DFT results

HSE06 on r²SCAN geometries gives an O atom (neighbours Ga at 1.82 Å (which has 3 O), Zn at 1.89 Å (4 O), Zn at 1.97 Å (4 O); 3.32 Å from the defect) at an O vacancy (charge +1; the missing O was bonded to 2 In and 1 Ga; nearest metals In at 2.0 Å, Ga at 2.0 Å, In at 2.7 Å, Ga at 2.9 Å and Zn at 3.3 Å) in amorphous InGaZnO4 of low density (5.53 g/cm³) (remark: not checked against measurements; a learned potential made the glass; this form is never the stable one in HSE06) a Fermi contact coupling A_iso of ¹⁷O of -34.4 MHz, a smallest-magnitude principal value of the ¹⁷O hyperfine tensor of -21.8 MHz, a principal ¹⁷O HFCC (middle in magnitude) of -22.3 MHz and a largest-magnitude principal component of the oxygen-17 hyperfine interaction of -59.2 MHz.